DFT results

GdCl4 [No. 12]
functional: r2SCAN+rVV10
mean atomic volume: 30.6 Å^3/atom

KCoRhSe3 [P21/m]
functional: r2SCAN
mean atomic volume: 23.0 Å^3/atom

Rb2LaPuTe4 [No. 10]
functional: r2SCAN+rVV10
mean atomic volume: 39.5 Å^3/atom

Ni3Pd12Cu [No. 123]
functional: r2SCAN
mean atomic volume: 14.1 Å^3/atom

SrCa2US6 [No. 146]
functional: r2SCAN+rVV10
mean atomic volume: 26.4 Å^3/atom

Hf4MoPd3 [No. 123]
functional: r2SCAN
mean atomic volume: 18.1 Å^3/atom

CsPuMo2O8 [P-3m1]
functional: r2SCAN+U
mean atomic volume: 22.1 Å^3/atom

BaSn6Bi2 [No. 12]
functional: r2SCAN+rVV10
mean atomic volume: 31.4 Å^3/atom

Ca5Sb3F [No. 140]
functional: r2SCAN+rVV10
mean atomic volume: 27.4 Å^3/atom

Au4SnSb3 [No. 44]
functional: r2SCAN
mean atomic volume: 23.6 Å^3/atom

SiBPN4 [No. 146]
functional: r2SCAN
mean atomic volume: 11.7 Å^3/atom

MgGaF5 [C2221]
functional: r2SCAN
mean atomic volume: 11.0 Å^3/atom